Calculated properties

formula & symmetry & theory & largest spin moment on one atom [μB] \\
\hline
trigonal Cs$_2$NaFeI$_6$ & P$\bar{3}$m1, No. 164 & MN15-L & 3.949 \\
rhombohedral Ca$_2$OsBiO$_6$ & R$\bar{3}$, No. 148 & DFT-LDA & 1.695 \\